According to PBEsol+DMFT, a Cr(V) center (site 2 of 2) in V4InC2As (P-6m2) (1/16 substitution) has a largest lasting magnetic moment of any d shell in the paramagnetic regime of 0.496 μ_B and a largest unscreened (instantaneous) d-shell local moment of 2.040 μ_B. At the r2SCAN level, Cd5Zn3S7Se (P3m1) shows an a of 4.031 Å and a c-axis length of 26.76 Å. At the HSE06 level, the Ag8In3(110) surface (C2/m) (7.4 Å slab) shows a calculated band gap of 0.0 eV. At the PET-OMat-S (machine-learned potential) level, Ga4Al2PAs5 (R3) shows an arithmetic mean of the Voigt and Reuss shear moduli of 40.34 GPa, a VRH Young's modulus of 99.75 GPa, a stiffness matrix element C11 of 121.4 GPa, a stiffness matrix element C12 of 40.91 GPa, a stiffness matrix element C13 of 25.73 GPa and a stiffness matrix element C33 of 140.3 GPa. At the r2SCAN level, a N(i)[0] center in Ca3Ag2Al9 (C2/m) (cell size N_atoms = 28) shows a largest host-atom relaxation distance of 0.408 Å. According to HISS, La2Pt2Ge3 (P2_1/m) has a near-Fermi-level density of states (DOS, window half-width ≈ 0.4 eV) of 0.287 states/eV per atom. According to WC, Co4NiCu2 (R3m) has a near-Fermi-level density of states (DOS, window half-width ≈ 0.2 eV) of 0.921 states/eV per atom, a near-E_F spin polarization of -64.15 % and a maximum atom-resolved spin moment of 1.640 μ_B. According to HSE06, a H(i)[0] center in Cs2AgCl3 (Pnma) (cell size N_atoms = 48) has a calculated max. energy gap near E_F of 1.763 eV, a calculated E_LUMO − E_HOMO of 1.763 eV, a net magnetic moment of the simulation cell (spin only) of 1 μ_B and a maximum atom-resolved spin moment of 0.264 μ_B. According to vdW-DF-cx, the CaZnSn(110) surface (F-43m) (11.7 Å slab) has a near-Fermi-level density of states (DOS, window half-width ≈ 0.2 eV) of 0.187 states/eV per atom. According to PBEsol, IrTe5 (C2/m) has a calculated band gap of 0.0 eV. At the LDA level, a V(Al)[0] center (next to 1 Cu and 3 Pt) in PtCuAl4 (C2/m) (cell size N_atoms = 36) (remark: doubtful) shows a near-Fermi-level density of states (DOS, window half-width ≈ 0.4 eV) of 0.352 states/eV per atom. At the SG4 level, the (010) surface of Au2CuSn3 (Cmcm) (11.2 Å film) shows a calculated band gap of 0.0 eV. According to PBEsol, the CaAgGa4(110) surface (C2/m) (10.2 Å slab) has a work function Φ of 4.1 eV. At the SOGGA11 level, Hf2Si (I4/mcm) shows a near-Fermi-level density of states (DOS, window half-width ≈ 0.4 eV) of 0.490 states/eV per atom. According to BEEF-vdW, a Ta(Y) center (15-fold site) in Y2Co12P7 (P-6) (1/4 substitution) has a near-Fermi-level density of states (DOS, window half-width ≈ 0.4 eV) of 0.703 states/eV per atom, a near-E_F spin polarization of -17.79 % and a maximum atom-resolved spin moment of 1.016 μ_B. According to r2SCAN+rVV10, the Ta2Nb2CrN5(110) surface (I4mm) (8.6 Å slab) (remark: not the ground state; doubtful: it includes the strain energy of another functional's geometry) has a surface energy σ of 1.8 J/m2.